Simulation summary

* splitting of adsorbed SiH2I2 into adsorbed SiH2I and one iodine adatom on Si-terminated NbSi2(10-12) with silicon predeposited at an areal density of 13.7 atoms/nm², surface cell area 1.53 nm²: harmonic transition-state theory on rev-vdW-DF2 (remark: this method missed its lab check on clean surfaces' barriers; the surface itself rearranges; the layer has a lower arrangement that the search missed) log10 of the backward rate constant in s⁻¹ (300 °C, per site at unit coverages) 1.2
* surface reaction WO(C6H6)_ads → WO_ads + C6H6_ads over W(110): harmonic transition-state theory on r2SCAN+rVV10//rev-vdW-DF2 (remark: the same calculation in rev-vdW-DF2 missed its lab check on barriers) log10 of the backward rate constant in s⁻¹ (300 °C, per site at unit coverages) 8.8
* the reaction CH3* → CH2* + H* on Rh(211) precovered with 7.5 CH3 per nm², 1.07 nm² cell: harmonic transition-state theory on RPBE//rev-vdW-DF2 (remark: an adsorbed state may be short-lived; the layer rearranges into a higher form than its reference, and a lower one may exist) log10 of the backward rate constant in s⁻¹ (300 °C, per site at unit coverages) 8.4
* dissociation of adsorbed Mo(cyclo[CCHCHCHCH])(CO)2(NO) into Mo(CO)2(NO)* and cyclo[CCHCHCHCH]* on Mo(321): harmonic transition-state theory on optB88-vdW//rev-vdW-DF2 (remark: the same calculation in rev-vdW-DF2 missed its lab check on barriers) log10 of the backward rate constant in s⁻¹ (300 °C, per site at unit coverages) -2.6
* reaction ScCp2* + AlH(CH3)2Cl* → ScHCp2* + Al(CH3)2Cl* on Al/Sc-terminated Al3Sc(111): harmonic transition-state theory on rev-vdW-DF2 (remark: this method missed its lab check on barriers; an adsorbate's ring lies on the surface, and has nearly left its metal; the saddle is only one stage's, and another may be higher; DFT didn't follow the whole path) log10 of the backward rate constant in s⁻¹ (300 °C, per site at unit coverages) 2.6
* reaction Ti(NH3)CpCl3* → TiCpCl3* + NH3* on N/Ti-terminated TiN(100): harmonic transition-state theory on rev-vdW-DF2 (remark: this method missed its lab check on barriers; an adsorbed state has a lower form, perhaps behind a barrier) log10 of the backward rate constant in s⁻¹ (300 °C, per site at unit coverages) 9.4
* acac* + H2O* → Hacac* + OH* on Cu(111), Hacac: acetylacetone (enol), acac: acetylacetonate: harmonic transition-state theory on RPBE//rev-vdW-DF2 log10 of the backward rate constant in s⁻¹ (300 °C, per site at unit coverages) 10.2
* reaction TaCp(CO)2* → TaCp(CO)* + CO* on N-terminated ε-TaN(10-11): harmonic transition-state theory on r2SCAN+rVV10//rev-vdW-DF2 (remark: the same calculation in rev-vdW-DF2 missed its lab check on barriers) log10 of the backward rate constant in s⁻¹ (300 °C, per site at unit coverages) 7.7